Computed values

At the r2SCAN with semicore states level, an O atom (bonded to 2 In and 1 Zn at 2.00 to 2.20 Å) in amorphous phase of InGaZnO4 (3 K/ps quench) (defect-free, quenched sample 4) (remark: such values missed their lab check; a learned potential made the glass) shows a ¹⁷O QCC (C_Q) of 5.96 MHz.